At the LAK on r²SCAN geometries level, an In atom (bonded to 5 O; 4.00 Å from the defect) at an O vacancy holding one H (charge +1; as H on metal; the missing O was bonded to 1 In and 2 Zn; nearest metals Zn at 1.8 Å, In at 2.2 Å, Zn at 2.9 Å, Ga at 3.1 Å and Ga at 3.2 Å) in low-density a-InGaZnO4 model with ρ = 5.24 g·cm⁻³ (remark: such values missed their lab check, which had only other elements; a learned potential made the glass; the sign means little, as η is near 1) shows an indium-115 quadrupolar coupling C_Q of 88 MHz.